Computed values

Calculations on AlEt3 adsorbed on W(110), with half a layer of O in threefold hollows (2×1) (molecular adsorption, coverage 0.88 nm⁻²) with vdW-DF2 (remark: at best metastable, as a reacted form is lower in r2SCAN+rVV10) yield a shortest bond from adsorbate Al to surface O of 2.04 Å.